Q: What does DFT-r2SCAN give for Mn substituting for Ni at the Σ5 (310)[001] symmetric tilt grain boundary in CsCl-type NiAl (substituting on the most open Ni site, one solute atom per 0.78 nm²) (remark: not checked against measurements)?
A: The E_seg vs. substitutional solute in bulk NiAl (E_seg < 0: segregation favored) is -0.69 eV.